- amorphous InGaZnO4 of low density (5.53 g/cm³), In atom (neighbours O at 2.08, 2.16, 2.17, 2.22, 2.27 and 2.30 Å; nearest metal Zn at 3.01 Å; 4.14 Å from the defect) at an O vacancy with one H 2.1 Å away (charge 0; as H on metal; the missing O was bonded to 2 In and 1 Zn; the metals nearest to the vacant site are In at 2.1 Å, In at 2.1 Å, Zn at 2.4 Å, Zn at 3.6 Å and Zn at 3.6 Å): LAK on r²SCAN geometries (remark: a learned potential made the glass; the structure isn't a minimum in HSE06; it may ionize in a larger cell; this form is never the stable one in HSE06) s contribution to the local spin moment in the PAW sphere 0.005 electrons, n_p↑ − n_p↓ within the atomic PAW sphere 0.003 electrons, atomic d spin population ρ_d within the PAW radius 0.001 electrons